First-principles data

* In2 N4 Sc1 Y1 in P2/m: DFT-LDA GH 103.6 GPa, Young's modulus E in the Hill approximation 264.2 GPa
* Bi1 O7 Ta1 Y2 in Imma: MACE-MPA-0 (machine-learned potential) GH 77.69 GPa, Young's modulus E in the Hill approximation 199.2 GPa, VRH Poisson's ratio 0.282, polycrystalline longitudinal elastic wave velocity vl 5.958 km/s, vt (polycrystal) 3.284 km/s, Debye temperature from elastic wave velocities 449.5 K
* Cu1 O3 Zn2 in I-4m2: MACE-MPA-0 (machine-learned potential) GH 25.70 GPa, Young's modulus E in the Hill approximation 71.96 GPa, C11 172.6 GPa, C12 73.96 GPa, C13 112.5 GPa, C33 134.7 GPa
* Ba2 Nb1 O6 Sb1 in P4/mmm: MACE-MPA-0 (machine-learned potential) GH 55.33 GPa, Young's modulus E in the Hill approximation 141.2 GPa, C11 215.6 GPa, C12 61.21 GPa, C13 56.97 GPa, C33 170.6 GPa